Q: What does rev-vdW-DF2 give for the reaction Rh(acac)(cod)* + O* → Rh(CH3C(O)CHC(CH2)O)(cod)* + OH* on Rh(211) (acac: acetylacetonate, cod: 1,5-cyclooctadiene) (remark: this method puts whole depositions too far uphill)?
A: The reaction energy (each species adsorbed separately) is -1.20 eV.

Q: What does rev-vdW-DF2//r2SCAN+rVV10 give for the reaction Hacac → acac* + H* (by O-H scission; Hacac = acetylacetone (enol)) on Mo native oxide, modeled as a-MoO3 with 4.1 OH/nm² (1.46 nm² cell) (remark: not checked against measurements; one patch of a glass that a learned potential made; the product is barely a minimum)?
A: The reaction energy (from the separated reactants to the adsorbed products) is -0.44 eV.

Task: estimate the rev-vdW-DF2//r2SCAN+rVV10 result for the reaction [C4H9S]* + Ru(dmbd)(CO)3 → [C4H9S]Ru(dmbd)(CO)2* + CO (Ru(dmbd)(CO)3 = tricarbonyl(2,3-dimethylbutadiene)ruthenium) at a full inhibitor layer of butanethiol (bound by BuSH → C4H9S* + ½ H2; 5.6 per nm²), less one molecule per cell, on TiN (100), bare (1.78 nm² cell) (remark: not checked against measurements; a spectator ligand has slipped on or left its metal; the reference layer relaxed to a lower form).
Answer: reaction energy (from the separated reactants to the adsorbed products) 2.27 eV

Task: estimate the RPBE//rev-vdW-DF2 result for loss of a C atom from CCHCHC* to give CHCHC* + C* on an Al-terminated θ-CuAl2(001) slab (remark: not checked against measurements).
Answer: reaction energy (each species adsorbed separately) 0.10 eV

Task: estimate the rev-vdW-DF2 result for the F-transfer step from adsorbed SiF3CH3 to the Mo(110) surface, SiF3CH3* → SiF2CH3* + F* (remark: not checked against measurements).
Answer: reaction energy (each species adsorbed separately) -0.69 eV

Q: What does HSE06-D3(BJ)//r2SCAN+rVV10 give for the reaction Br* + H* → HBr(g) (recombinative desorption) at two neighbouring rebonded atoms at a step's foot (Si-Br and Si-H) on otherwise Cl-covered Si(001)-(2×1) with SB steps (rebonded) (4.73 nm² cell) (remark: not checked against measurements)?
A: The reaction energy (to the separated products) is 3.25 eV, the reaction energy (to the adsorbed products, before desorption) is 2.81 eV and the desorption energy of the gaseous product is 0.44 eV.

Task: estimate the r2SCAN+rVV10 result for the etch step *WI + *I → WI2(g) (the W is an adatom, and takes I from the terrace) on (110) surface of tungsten carrying 3.5 I per nm² on the terrace (1.13 nm² cell) (remark: not checked against measurements; another form of the site takes a further ligand with no barrier; the open-shell product is less sure).
Answer: reaction energy (to the separated products) 7.32 eV

Task: estimate the RPBE//rev-vdW-DF2 result for *H2O + *I → *HI + *OH on MoSi2(10-11) (hexagonal, Si-terminated) (remark: not checked against measurements; the surface itself rearranges).
Answer: reaction energy (each species adsorbed separately) 0.41 eV

Task: estimate the optB88-vdW//rev-vdW-DF2 result for the reaction Al(C2H5)3Cl* → Al(C2H5)2Cl* + C2H5* on Al/Rh-terminated RhAl(110) (remark: this method puts whole depositions too far uphill).
Answer: reaction energy (each species adsorbed separately) -0.68 eV

Q: What does rev-vdW-DF2 give for the CoSi(100) surface reaction SiI3N(C(CH3)(NCH(CH3)2))(CH(CH3)2) → SiI2N(C(CH3)(NCH(CH3)2))(CH(CH3)2) + I (Co/Si termination, all species adsorbed) (remark: not checked against measurements; an adsorbate has partly split; a lower, chelated state may have been missed)?
A: The reaction energy (each species adsorbed separately) is -1.07 eV.

Task: estimate the HSE06-D3(BJ)//r2SCAN+rVV10 with a CCSD(T) cluster correction result for the reaction SiH3* → SiH2* + H* (decomposition of an adsorbed fragment; the group's H moves to a surface Si atom that is two bonds from its site) at two neighbouring top atoms (Si-SiH3 and bare Si) on otherwise H-passivated 4H-SiC(0001) (0.98 nm² cell) (remark: not checked against measurements).
Answer: reaction energy -0.21 eV

Q: What does optB88-vdW//rev-vdW-DF2 give for the reaction Al(CH3CH(CH2)CH3)2* → Al(CH3CH(CH2)CH3)* + CH3CH(CH2)CH3* on Al-terminated RuAl(100) (remark: this method puts whole depositions too far uphill)?
A: The reaction energy (each species adsorbed separately) is 0.34 eV.